First-principles data

- orthorhombic CrGe3O8 (No. 65): r2SCAN meta-GGA energy of formation -1.89 eV/atom
- monoclinic yttrium sesquibromide (No. 12): r²SCAN+rVV10 energy of formation -1.76 eV/atom
- rhombohedral BiAlO3 (No. 161): DFT (PBE) energy of formation -2.04 eV/atom
- tetragonal FePd2Au (No. 139): r2SCAN meta-GGA energy of formation -0.14 eV/atom
- monoclinic lead(II) phosphate (No. 12): DFT (PBE) energy of formation -1.86 eV/atom; vs experimental value: Pb3(PO4)2 (C2/c): formation enthalpy -620.3 kcal/mol, or -2.069 eV/atom (single crystal, 298 K)
- rhombohedral zinc bromide (No. 166): r²SCAN+rVV10 energy of formation -0.97 eV/atom; vs experimental value: ZnBr2 (I41/acd): formation enthalpy -78.6 kcal/mol (298 K)
- tetragonal Li2PmZn4 (No. 139): r2SCAN meta-GGA energy of formation -0.31 eV/atom
- cubic Cs2PbCdF6 (No. 225): PBE0 energy of formation -2.58 eV/atom
- monoclinic Na2TiV2O8 (No. 12): r²SCAN+rVV10 energy of formation -2.60 eV/atom
- monoclinic thallium(I) carbonate (No. 8): r2SCAN meta-GGA energy of formation -1.21 eV/atom; vs experimental value: Tl2CO3 (C2/m): formation enthalpy -700 kJ/mol, or -1.209 eV/atom (298 K)
- monoclinic Fe2O(AsO4) (No. 12): r2SCAN meta-GGA energy of formation -1.47 eV/atom
- Cr3MnB2 (Fdd2): r2SCAN meta-GGA energy of formation -0.23 eV/atom
- Li2Nd2CS2 (R-3m): DFT (PBE) energy of formation -1.20 eV/atom
- monoclinic tungsten oxydichloride (No. 15): r²SCAN+U energy of formation -1.36 eV/atom; vs experimental value: WOCl2 (phase not stated): formation enthalpy -648 kJ/mol (298 K)
- tetragonal CsLu3O4Br2 (No. 123): r²SCAN+rVV10 energy of formation -3.16 eV/atom
- U2Ir5PdB2 (P4/mmm): r²SCAN+rVV10 energy of formation -0.46 eV/atom
- Na6VH8 (Fm-3m): r2SCAN meta-GGA energy of formation -0.29 eV/atom
- cubic Ti3FeOs4 (No. 229): r2SCAN meta-GGA energy of formation -0.54 eV/atom
- fcc aluminum: r2SCAN meta-GGA energy of formation 0.00 eV/atom
- cubic V6RuOs (No. 200): r2SCAN meta-GGA energy of formation -0.34 eV/atom
- HgAl2CrF8 (Cmmm): r²SCAN+U energy of formation -3.20 eV/atom
- orthorhombic Ba2S3 (No. 71): DFT (PBE) energy of formation -1.57 eV/atom
- Heusler Ba2HgSn: r2SCAN meta-GGA energy of formation -0.75 eV/atom
- rhombohedral Fe4Pd3H3 (No. 146): r2SCAN meta-GGA energy of formation 0.03 eV/atom